Calculated properties

V_O at the 180° (100) DW in polar o-phase HfO2 (Pca2_1), no sign change of the tetragonal X_2⁻ mode, polar layers in register, net charge 0, defect at fractional position (0.25, 0.75, 0.25) of the nonpolar parent, O site with CN = 3, wall area 51 Å² per defect, wall migration by the shift-inside path (O stays in its cation tetrahedron) by LDA on r²SCAN+rVV10 geometries (remark: not checked against measurements; the fixed cell favours places midway through a step; depends on the cell's width) → activation energy for the domain wall to step through the defect (easier direction) 0.069 eV, migration barrier for the domain-wall step through the defect, harder direction 0.084 eV, largest overall uphill energy for the domain wall to get past the defect, easier of the two directions 0.397 eV, overall energy barrier for the domain wall to pass the defect, harder direction 0.423 eV
Ti on the Hf sublattice at the 180° domain boundary on (010) in polar orthorhombic HfO2 (Pca2_1, No. 29), tetragonal mode in phase across the wall, in-register polar layers, 0 charge state, defect position (0, 0, 0) in nonpolar parent cell units, one defect every 53 Å² of wall, non-crossing wall motion (O within its cation tetrahedron) by r²SCAN+rVV10 (remark: not checked against measurements) → activation energy for the domain wall to step through the defect (easier direction) 0.243 eV, migration barrier for the domain-wall step through the defect, harder direction 0.361 eV, largest overall uphill energy for the domain wall to get past the defect, easier of the two directions 0.530 eV, overall energy barrier for the domain wall to pass the defect, harder direction 0.531 eV, E_b of the pristine domain wall (same wall area) 0.264 eV
Sc substituting for Al at the 180° domain wall on (21-30) in wurtzite AlN, IDB* domain wall, kink-to-kink distance 2½ cells, step carried by the kinks already present, charge state q = 0, planar defect density of 1 per 123 Å² of wall by HSE06 on r²SCAN+rVV10 geometries (remark: not checked against measurements) → activation energy for the domain wall to step through the defect (easier direction) 1.271 eV, migration barrier for the domain-wall step through the defect, harder direction 1.280 eV, largest overall uphill energy for the domain wall to get past the defect, easier of the two directions 1.587 eV, overall energy barrier for the domain wall to pass the defect, harder direction 1.658 eV, E_b of the pristine domain wall (same wall area) 1.497 eV
Zr on the Hf sublattice at the 180° domain boundary on (110) in polar orthorhombic Hf0.5Zr0.5O2 (Pca2_1, No. 29), with the tetragonal pattern reversed and the polar layers in register, cations ordered in planes that alternate along c, charge 0, defect at (0, 0, 0) of the non-polar parent's cell, one defect per 74 Å² of wall, wall moving with oxygen crossing the cation plane by r²SCAN on r²SCAN+rVV10 geometries (remark: not checked against measurements; depends on the cell's width) → activation energy for the domain wall to step through the defect (easier direction) 0.227 eV, migration barrier for the domain-wall step through the defect, harder direction 0.228 eV, largest overall uphill energy for the domain wall to get past the defect, easier of the two directions 0.263 eV, overall energy barrier for the domain wall to pass the defect, harder direction 0.263 eV, E_b of the pristine domain wall (same wall area) 0.262 eV
wurtzite AlN with Y on an Al site and O on an N site, paired, at the 180° domain wall on (10-10), zigzag IDB* wall, defect with q = +1 at (0.333, 0.667, 0) + (0.333, 0.667, -0.5) (non-polar parent cell, fractional), A_wall = 93 Å² per defect, flat-wall switching path by PBEsol on r²SCAN+rVV10 geometries (remark: not checked against measurements; uncorrected for its images' field, which can attract the wall) → activation energy for the domain wall to step through the defect (easier direction) 3.281 eV, migration barrier for the domain-wall step through the defect, harder direction 3.464 eV, largest overall uphill energy for the domain wall to get past the defect, easier of the two directions 3.451 eV, overall energy barrier for the domain wall to pass the defect, harder direction 3.464 eV
H in place of O at the 180° domain wall on (010) in polar orthorhombic (Pca21) HfO2, with the tetragonal pattern reversed and the polar layers in register, which is locally Pbca, charge +1, defect at (0.25, 0.25, 0.25) of the non-polar parent's cell, 4-fold O site, one defect per 53 Å² of wall, wall moving with oxygen crossing the cation plane by r²SCAN+rVV10 (remark: not checked against measurements; uncorrected for its images' field, which can attract the wall) → activation energy for the domain wall to step through the defect (easier direction) 1.001 eV, migration barrier for the domain-wall step through the defect, harder direction 1.029 eV, largest overall uphill energy for the domain wall to get past the defect, easier of the two directions 1.051 eV, overall energy barrier for the domain wall to pass the defect, harder direction 1.052 eV
N on the O sublattice at the 180° domain boundary on (010) in polar orthorhombic HfO2 (Pca2_1, No. 29), no sign change of the tetragonal X_2⁻ mode, polar layers in register, net charge -1, defect at fractional position (0.25, 0.25, 0.25) of the nonpolar parent, O site with CN = 4, wall area 53 Å² per defect, wall migration by the shift-inside path (O stays in its cation tetrahedron) by r²SCAN on r²SCAN+rVV10 geometries (remark: not checked against measurements; uncorrected for its images' field, which can attract the wall) → activation energy for the domain wall to step through the defect (easier direction) 0.231 eV, migration barrier for the domain-wall step through the defect, harder direction 0.451 eV, largest overall uphill energy for the domain wall to get past the defect, easier of the two directions 0.463 eV, overall energy barrier for the domain wall to pass the defect, harder direction 0.468 eV
In substituting for Al at the 180° domain wall on (21-30) in wurtzite AlN, IDB* domain wall, kink-to-kink distance 2½ cells, step carried by the kinks already present, charge state q = 0, planar defect density of 1 per 82 Å² of wall by r²SCAN+rVV10 (remark: not checked against measurements) → activation energy for the domain wall to step through the defect (easier direction) 0.962 eV, migration barrier for the domain-wall step through the defect, harder direction 0.974 eV, largest overall uphill energy for the domain wall to get past the defect, easier of the two directions 1.289 eV, overall energy barrier for the domain wall to pass the defect, harder direction 1.299 eV, E_b of the pristine domain wall (same wall area) 1.025 eV
La on the Hf sublattice at the 180° domain boundary on (010) in polar orthorhombic Hf0.5Zr0.5O2 (Pca2_1, No. 29), with the tetragonal pattern reversed and the polar layers in register, which is locally Pbca, cations ordered in planes that alternate along c, at +1% biaxial strain across the polar axis, charge -1, defect at (0, 0, 0) of the non-polar parent's cell, one defect per 53 Å² of wall, wall moving with oxygen crossing the cation plane by r²SCAN+rVV10 (remark: not checked against measurements; uncorrected for its images' field, which can attract the wall) → activation energy for the domain wall to step through the defect (easier direction) 0.774 eV, migration barrier for the domain-wall step through the defect, harder direction 0.854 eV, largest overall uphill energy for the domain wall to get past the defect, easier of the two directions 0.869 eV, overall energy barrier for the domain wall to pass the defect, harder direction 0.957 eV
Hf in place of Al at the 180° domain wall on (11-20) in wurtzite AlN, the armchair inversion boundary, charge +1, one defect per 107 Å² of wall, wall moving held flat by PBEsol on r²SCAN+rVV10 geometries (remark: not checked against measurements; uncorrected for its images' field, which can attract the wall) → activation energy for the domain wall to step through the defect (easier direction) 1.626 eV, migration barrier for the domain-wall step through the defect, harder direction 1.626 eV, largest overall uphill energy for the domain wall to get past the defect, easier of the two directions 1.921 eV, overall energy barrier for the domain wall to pass the defect, harder direction 1.921 eV
N vacancy at the 180° domain wall on (10-10) in wurtzite AlN, IDB*-type inversion domain wall (zigzag), defect in the +1 charge state, areal defect density 1/185 Å⁻², flat-wall migration by PBEsol on r²SCAN+rVV10 geometries (remark: not checked against measurements; uncorrected for its images' field, which can attract the wall) → activation energy for the domain wall to step through the defect (easier direction) 4.907 eV, migration barrier for the domain-wall step through the defect, harder direction 5.132 eV, largest overall uphill energy for the domain wall to get past the defect, easier of the two directions 5.798 eV, overall energy barrier for the domain wall to pass the defect, harder direction 5.811 eV